First-principles data

compound & symmetry & case & theory & remark & result \\
\hline
tetragonal SrTiO3 & I4/mcm & Ru on Ti's site, charge -1, spin 1/2, about C4h symmetry, nucleus: Ti with 6 O at 1.90 to 1.99 Å, 3.88 Å from the atom with the most spin, mean of 4 alike & HSE06 & hardly checked against measurements for such a metal; some of the distortion may be the host's own & ⁴⁷Ti Fermi contact term a$_{iso}$ 0.91 MHz; axial component of the ⁴⁷Ti hyperfine tensor, (A∥ − a$_{iso}$)/2 0.19 MHz \\
α-quartz SiO$_2$ & - & $\mathrm{Ga_{Si}}$–$\mathrm{Cu_{i}}$ complex, charge +1, spin 1/2, about C1 symmetry, nucleus: Si with 4 O at 1.59 to 1.64 Å, 2.82 Å from the atom with the most spin & HSE06 & - & N↑ − N↓ in the atom's Voronoi cell 0.002 electrons; d-orbital spin population in the atom's PAW sphere 0.001 electrons \\
amorphous In-Ga-Zn oxide (In:Ga:Zn = 3:1:1) & - & nearest metal to an H on metal at an O vacancy holding two H (charge +2) & r²SCAN & such values missed their lab check, which had only other elements; a learned potential made the glass & mean magnitude of the ¹¹⁵In quadrupolar coupling constant C_Q over 4 sites where that atom is In 181 MHz; lower end of the range of ¹¹⁵In C_Q magnitudes at 4 indium sites 82 MHz; largest absolute ¹¹⁵In quadrupole coupling constant C_Q among 4 sites where the atom is In 316 MHz; 1σ variation over 4 In sites in the unsigned ¹¹⁵In NMR quadrupolar coupling C_Q 100 MHz \\
diamond(111) with each topmost C atom bonded to one H atom & - & band of the antisymmetric C-H stretch of CH3 bonded to N (the lower in wavenumber of 2 such; 6 modes per cell) at the reacting site after the step C-H* + Hf(NMe2)4 → C-Hf(NMe2)3* + HNMe2, supercell cross-section 0.9 nm² & r2SCAN+rVV10 & the product may have lower forms & intensity-weighted ⟨ν̃_harm⟩ 2966 1/cm; Morse-estimated fundamental ν$_{01}$ 2836 1/cm; harmonic frequency with H replaced by D 2195 1/cm \\
the gas-phase ligand exchange W(CH3)6 + AlH3 → WH(CH3)5 + AlH2(CH3) & - & - & ωB97M-V//ωB97X-D3(BJ) (ωB97X-V for some structures) & not checked against measurements & ΔH$_{TS}$ (298 K, singlet, step 1 of 2, vs. separated reactants) -20.7 kJ mol⁻¹ \\
Mo(110)/a-SiO$_2$/Mo(110) stack with 1.8 extra O atoms per nm² & - & added C atom (bonded to 5 Mo at 1.96 to 2.50 Å; 0.3 Å outside the electrode's outer plane) at interstitial C (0.3 Å outside the electrode's outer plane) in a stack & PBEsol ΔSCF on r2SCAN geometries & atoms' shifts narrowly missed their lab check; one small model of the interface; the stack has a lower, rebuilt form; the oxide's binding energies are probably too high & C 1s BE (vs. E$_F$, calibrated to one measured line) 283.12 eV \\
cubic Y$_2$O$_3$ & - & $\mathrm{N_{O}}$ center, charge +4, C1 symmetry, local vibrational mode: the 3rd highest of 3, mostly of atoms other than the defect's N & RPBE at r2SCAN's lattice & its lab check passed, but had no case like this & harmonic frequency 672 1/cm \\
h-BN & P63/mmc & Be on B's site next to Si on B's site, at the measured lattice, charge -1, spin 1/2, about C1 symmetry & PBEsol on HSE06 geometries & this charge is never the stable one & summed spin population Σρ(B) 0.15 electrons; summed spin population Σρ(Be) 0.01 electrons; summed spin population Σρ(N) 0.32 electrons; summed spin population Σρ(Si) 0.53 electrons \\
NH$_2$/NH-terminated β-Si$_3$N$_4$(0001) (6.0 and 6.0 nm⁻², respectively) & - & reaction N-H* + N-Sn(NMe2)3* → (N)2Sn(NMe2)2* + HNMe2 (later ligand exchange; following N-H* + Sn(NMe2)4 → N-Sn(NMe2)3* + HNMe2; the grafted Sn is bonded to one NH of the surface), slab area 1.50 nm² per cell & rev-vdW-DF2//r2SCAN+rVV10 & not checked against measurements; may be largely strain & E(separated products) − E(initial state) 0.52 eV; surface reaction energy before desorption of the gaseous product 0.23 eV; gaseous product desorption energy 0.29 eV \\
wurtzite-type GaN with lithium substituted on 8.33% and titanium on 16.7% of the cation sites & - & fully relaxed, single Ga$_{36}$Ti$_8$Li$_4$N$_{48}$ SQS & r2SCAN+rVV10 & not checked against measurements & thickness coupling coefficient kt² 3.3 % \\
(111) surface of BaF$_2$ & - & reaction Ba* + 2 F* + pyridine(g) → Ba vacancy + BaF2(py)(g) (py = pyridine) at a top Ba atom (originally bonded to 7 F), 1.48 nm^2 surface supercell & rev-vdW-DF2//r2SCAN+rVV10 & not checked against measurements & overall energy of reaction per atom etched 4.79 eV \\
2H-MoS$_2$ (P63/mmc) with a substitutional Fe_Mo density of 7.7×10²⁰ cm⁻³ (4.17% of the Mo sublattice) & - & bulk, supercell with neutral dopants, fixed undoped r2SCAN+rVV10 lattice, Wyckoff site symmetry mm2, spin-orbit coupling omitted & TASK on r2SCAN+rVV10 geometries & not checked against measurements; another form is close in energy, and other methods may prefer it & calculated centre of gravity of the lowest minority-spin impurity band in the gap above the valence-band edge 0.82 eV; calculated bottom of the lowest minority-spin dopant-induced band in the gap, with respect to the VBM 0.62 eV; calculated lowest spin-minority gap impurity band, upper edge above the VBM 0.91 eV; occupied fraction of the lowest minority-spin defect band inside the band gap 0.0 %; fraction on Fe of the lowest minority-spin impurity band in the gap 43 %; fraction of the lowest minority-spin in-gap impurity band localized on the neighbors of Fe 7 % \\